RPBE//rev-vdW-DF2 predicts that CH₂CHCH₂* on Al/Co-terminated CoAl(110) (surface cell area 0.91 nm²) (remark: not checked against measurements) has a mean formation energy per adsorbate at 1.1 per nm², against CH₄(g) and H₂(g) of 3.09 eV, a mean formation energy per adsorbate at 2.2 per nm², against CH₄(g) and H₂(g) of 3.15 eV, a mean formation energy per adsorbate at 3.3 per nm², against CH₄(g) and H₂(g) of 3.28 eV, a mean formation energy per adsorbate at 4.4 per nm², against CH₄(g) and H₂(g) of 3.36 eV and a mean formation energy per adsorbate at 6.6 per nm², against CH₄(g) and H₂(g) of 4.28 eV.

optB88-vdW//rev-vdW-DF2 predicts that the OH(ads) layer on C49-TiSi₂(021) (Si-term., a < c < b) (surface cell area 1.36 nm²) (remark: not checked against measurements; the surface itself rearranges; may be far too high, as forms that rebuild the surface were set aside) has a mean formation energy per adsorbate at 13.3 per nm², against H₂O(g) and H₂(g) of -1.19 eV.

RPBE//rev-vdW-DF2 gives adsorbed CH₃C on the (101̄1) surface of ruthenium (surface cell area 0.93 nm²) a mean formation energy per adsorbate at 1.1 per nm², against CH₄(g) and H₂(g) of 1.20 eV, a mean formation energy per adsorbate at 3.2 per nm², against CH₄(g) and H₂(g) of 1.26 eV, a mean formation energy per adsorbate at 4.3 per nm², against CH₄(g) and H₂(g) of 1.37 eV, a mean formation energy per adsorbate at 5.4 per nm², against CH₄(g) and H₂(g) of 1.48 eV, a mean formation energy per adsorbate at 6.5 per nm², against CH₄(g) and H₂(g) of 1.54 eV and a mean formation energy per adsorbate at 7.6 per nm², against CH₄(g) and H₂(g) of 1.65 eV.

rev-vdW-DF2 gives an atomic P adlayer on the Mo/Si-terminated (110) surface of tetragonal MoSi₂ (surface cell area 1.25 nm²) (remark: not checked against measurements) a mean formation energy per adsorbate at 0.8 per nm², against PH₃(g) and H₂(g) of -1.73 eV, a mean formation energy per adsorbate at 2.4 per nm², against PH₃(g) and H₂(g) of -1.59 eV, a mean formation energy per adsorbate at 5.6 per nm², against PH₃(g) and H₂(g) of -1.30 eV, a mean formation energy per adsorbate at 8.0 per nm², against PH₃(g) and H₂(g) of -1.04 eV, a mean formation energy per adsorbate at 11.2 per nm², against PH₃(g) and H₂(g) of -0.85 eV and a mean formation energy per adsorbate at 13.6 per nm², against PH₃(g) and H₂(g) of -0.68 eV.

RPBE//rev-vdW-DF2 predicts that adsorbed SiH on the (111) surface of nickel (surface cell area 0.85 nm²) (remark: not checked against measurements; at best metastable in rev-vdW-DF2; lies above a mixture of thinner and denser layers in rev-vdW-DF2) has a mean formation energy per adsorbate at 16.5 per nm², against SiH₄(g) and H₂(g) of 0.02 eV.

r²SCAN+rVV10//rev-vdW-DF2 predicts that an adlayer of CN on Hf/N-terminated HfN(100) (1.03 nm² cell) (remark: not checked against measurements) has an integral formation energy per adsorbate at 8.8 nm⁻² coverage, vs. CH₄(g), NH₃(g) and H₂(g) of 2.25 eV and an integral formation energy per adsorbate at 11.7 nm⁻² coverage, vs. CH₄(g), NH₃(g) and H₂(g) of 2.86 eV.

optB88-vdW//rev-vdW-DF2 gives NH₂ adlayer/HfSi(210) (Si-terminated, b < c < a) (surface cell area 1.07 nm²) (remark: not checked against measurements; lies above a mixture of thinner and denser layers in rev-vdW-DF2) a mean formation energy per adsorbate at 14.0 per nm², against NH₃(g) and H₂(g) of -0.21 eV.

rev-vdW-DF2 predicts that an adlayer of SiH3 on Si-terminated Mo5Si3(110) (1.01 nm² cell) (remark: not checked against measurements) has a mean formation energy per adsorbate at 8.0 per nm², against SiH₄(g) and H₂(g) of -0.51 eV and a mean formation energy per adsorbate at 9.0 per nm², against SiH₄(g) and H₂(g) of -0.34 eV.